{"formula": "amorphous indium-zinc oxide (5:1 In:Zn)", "case": "O atom (bonded to 3 In and 1 Zn; 3.29 Å from the defect) at an O vacancy holding one H (charge +1; as H on metal; the missing O was bonded to 2 In and 2 Zn; nearest metals Zn at 1.9 Å, In at 2.2 Å, In at 2.3 Å, Zn at 2.7 Å and In at 3.8 Å)", "xc": "r2SCAN", "remark": "such values missed their lab check; a learned potential made the glass; the sign means little, as η is near 1", "NQCC C_Q for ¹⁷O [MHz]": -2.78, "η (EFG)": 0.91}